formula & space group & functional & result \\
\hline
ordered CdTe₀.₂₅Se₀.₇₅ & No. 215 & DFT-r2SCAN & rms displacement along one axis (Se, 0 K) 4.6 pm; rms displacement along one axis (Se, 300 K) 12.7 pm; rms displacement along one axis (Cd, 0 K) 4.8 pm; rms displacement along one axis (Cd, 300 K) 14.7 pm; rms displacement along one axis (Te, 0 K) 4.2 pm; rms displacement along one axis (Te, 300 K) 12.8 pm \\
SrTaSbO₆ & No. 163 & DFT-r2SCAN & rms displacement along one axis (O, 0 K) 5.6 pm; rms displacement along one axis (O, 300 K) 9.4 pm; rms displacement along one axis (Sr, 0 K) 4.3 pm; rms displacement along one axis (Sr, 300 K) 9.9 pm; rms displacement along one axis (Sb, 0 K) 3.1 pm; rms displacement along one axis (Sb, 300 K) 7.2 pm \\
cristobalite-like GeSe₂ & No. 122 & DFT-r2SCAN & rms displacement along one axis (Ge, 0 K) 4.3 pm; rms displacement along one axis (Ge, 300 K) 11.3 pm; rms displacement along one axis (Se, 0 K) 4.8 pm; rms displacement along one axis (Se, 300 K) 13.0 pm \\
InNbO4 & P2/c & DFT-r2SCAN & rms displacement along one axis (O, 0 K) 5.5 pm; rms displacement along one axis (O, 300 K) 8.0 pm; rms displacement along one axis (Nb, 0 K) 3.3 pm; rms displacement along one axis (Nb, 300 K) 6.5 pm; rms displacement along one axis (In, 0 K) 3.3 pm; rms displacement along one axis (In, 300 K) 6.9 pm \\